DFT results

Task: estimate the HSE06 hybrid DFT result for Au in an interstitial position in Si (N↑ − N↓ equivalent to 0 μB at q = +1 and 1 μB at q = 0) (remark: one charge is never the lowest (negative U); other motions may carry the capture; one vibration describes it poorly; from an extrapolated curve; such barriers missed their lab check, and real ones can be far lower).
Answer: Marcus capture barrier (hole capture at charge 0) 1.08 eV

Task: estimate the DFT-LDA result for HfO2 (Pca2₁) ((011) film, equibiaxial strain 0%, lowest known unconstrained path from this search for polarization switching in 32 f.u.) (remark: not checked against measurements).
Answer: switching barrier 55.5 meV per formula unit

Q: What does RPBE//rev-vdW-DF2 give for c-[CCCH(O)CHCH]* → CHCHCCCHO* on Mo(321) (remark: not checked against measurements)?
A: The reaction energy (each species adsorbed separately) is -0.34 eV.

Q: What does r2SCAN meta-GGA give for interstitial B in α-quartz SiO2 (P3221) (charge +3, C2 symmetry, local vibrational mode: the 4th highest of 4, in a phonon gap) (remark: may lie within the host's longitudinal optical band)?
A: The angle of the motion from the c axis (for the defect's B) is 64 degrees.